DFT results

Calculations on PtNi7GeSi3 (space group #6) with PBE yield a mean Ni–neighbor distance (13 nearest neighbors) of 2.618 Å and a mean Pt–neighbor distance (13 nearest neighbors) of 2.684 Å.
With PBEsol, we obtain for Ru5Ni3Ge2Si2 (space group #6) a mean Ni–neighbor distance (13 nearest neighbors) of 2.662 Å and a mean Ru–neighbor distance (13 nearest neighbors) of 2.673 Å.